Computed values

* Cu<sub>8</sub>Ge<sub>8</sub>LuY<sub>7</sub> [P3m1], spin polarization neglected: r2SCAN+rVV10 shear modulus 49.6 GPa, Young's modulus 125 GPa
* CuV2O6 [P-1]: r2SCAN+U shear modulus 28 GPa, Young's modulus 69 GPa